Simulation summary

formula; space group; method; formation energy [eV/atom]
orthorhombic Sr3Rh2Ga9; Immm; r2SCAN; -0.54
Mn2CrSe4; P1; r2SCAN; -0.73
tetragonal K10Po4Se; I4/m; r2SCAN+rVV10; -1.10
trigonal Ca2GdO3; P-3m1; r2SCAN; -3.11
monoclinic CsAgScTe3; P21/m; r2SCAN+rVV10; -1.00
Dy4Ir7Ge6; Im-3m; r2SCAN; -0.96
orthorhombic C4H6MnO5; Pna21; r2SCAN+U+rVV10; -0.93
tetragonal VNi14Zn; P4/mmm; r2SCAN; -0.07
Sc4Pd7Ga6; Im-3m; r2SCAN; -0.84
Rb8Au5Cl; I-4; r2SCAN; -0.52
triclinic Co2HAsO6; P1; r2SCAN+U; -1.20
orthorhombic RbTlPdBr4; Pmmm; r2SCAN+rVV10; -1.02